DFT results

The (010) facet of MnVP2 (space group Pmn2_1) (film thickness 5.3 Å) was studied in PBE (remark: doubtful), where its workfunction equals 4.70 eV. The (11-20) facet of Ta2BP (space group R-3m) (film thickness 5.0 Å) was studied in r²SCAN+rVV10, where its workfunction equals 4.60 eV. Within PBEsol, the (100) surface of LuNi2B2C (space group I4/mmm) (3.5 Å film) is found to have a workfunction of 4.31 eV. Within revPBE, the (100) facet of TiWNi4 (space group C2/m) (film thickness 11.6 Å) is found to have a workfunction of 4.36 eV. Within PBEsol, a (11-20)-cut slab of WTiC2 (film thickness ~8 Å, {110}-oriented with respect to the parent cubic axes, Zr in place of the outermost Ti) is found to have a workfunction of 3.96 eV. The (110) facet of TiSiGe (space group F222) (film thickness 8.5 Å) was studied in r2SCAN, where its workfunction equals 4.01 eV. Within r2SCAN, the (100) surface of Ti3MoN2 (space group Imm2) (8.3 Å film) is found to have a workfunction of 3.59 eV. In the lab, Ag (phase not stated) shows a work function of 4.46 eV (average of reported values). The (0001) facet of Ag (space group R-3m) (film thickness 14.0 Å) was studied in revPBE, where its workfunction equals 4.30 eV. A (100)-cut slab of ordered Hf0.5Ti0.5Ge0.5Si1.5 (film thickness ~9 Å, plane indexed on the ordered lattice, Pt replacing the outermost Ge atoms) was studied in PBEsol, where its workfunction equals 4.15 eV. Within RPBE, the (100) facet of PdNiGe (space group P4/nmm) (film thickness 3.6 Å) is found to have a workfunction of 4.44 eV. Within r²SCAN+rVV10, the (010) facet of Fe3CoPdNi (space group Amm2) (film thickness 7.4 Å) is found to have a workfunction of 4.61 eV. In experiments on Th (Fm-3m), the work function is 3.4 eV (value at 0 K). Within PBEsol, the (110) facet of Th (space group Fm-3m) (film thickness 7.0 Å) is found to have a workfunction of 3.31 eV.